We ran r²SCAN with HSE06 band edges on a Pb_Mg center in MgZnO2 in Pmc21 (ordered phase of the alloy) (remark: such peaks were too low in GaN) and found that its luminescence band maximum for radiative capture of a hole by the defect with charge 0 is 1.08 eV. When Sn on Mo's site in 2H-MoTe2 in P63/mmc is calculated with r²SCAN+rVV10 with HSE06 band edges (remark: such peaks were too low in GaN), the Eem (radiative e⁻ capture, initial charge 0) is 0.59 eV. When a Zn_i center in cubic diamond (carbon) is calculated with r²SCAN with HSE06 band edges (remark: a lower state may be missing; not converged with the cell's size; such peaks were too low in GaN), the luminescence band maximum for radiative capture of a hole by the defect with charge -1 is 2.51 eV. We ran r²SCAN with HSE06 band edges on a Pt_Si center in zircon-type ZrSiO4 (remark: such peaks were too low in GaN) and found that its Eem (radiative e⁻ capture, initial charge 0) is 1.84 eV. We ran r²SCAN with HSE06 band edges on a Pd_i center in paratellurite (tellurium(IV) oxide) (remark: a lower state may be missing; such peaks were too low in GaN) and found that its luminescence band maximum for radiative capture of a hole by the defect with charge 0 is 1.05 eV. We ran r²SCAN with HSE06 band edges on a Ta_Si center in silicon carbodiimide nitride (Si2CN4) in Aea2 (remark: such peaks were too low in GaN; this method missed its lab check on levels) and found that its luminescence band maximum for radiative capture of a hole by the defect with charge 0 is 2.36 eV. When interstitial C in PbZrO3 in Pbam is calculated with r²SCAN with HSE06 band edges (remark: a lower state may be missing; such peaks were too low in GaN), the luminescence band maximum for radiative capture of a hole by the defect with charge -2 is 1.72 eV. We ran r²SCAN with HSE06 band edges on Rh on Ga's site in Ga3AlP4 in P-43m (an ordered alloy) (remark: a lower state may be missing; such peaks were too low in GaN) and found that its Eem (radiative e⁻ capture, initial charge +1) is 1.38 eV. When a Ta_Ba center in rhombohedral barium titanium oxide in R3m is calculated with r²SCAN with HSE06 band edges + a polaron self-interaction correction (remark: such peaks were too low in GaN), the luminescence band maximum for radiative capture of a hole by the defect with charge +2 is 2.95 eV. We ran r²SCAN with HSE06 band edges + a polaron self-interaction correction on a Ca_Y center in YAG (yttrium aluminum garnet) (remark: such peaks were too low in GaN; this method missed its lab check on levels) and found that its Eem (radiative e⁻ capture, initial charge 0) is 3.66 eV. When Li on Cd's site in Mg3CdTe4 in P-43m (an ordered alloy) is calculated with r²SCAN+rVV10 with HSE06 band edges + a polaron self-interaction correction (remark: such peaks were too low in GaN; this method missed its lab check on levels), the Eem (radiative e⁻ capture, initial charge 0) is 1.61 eV.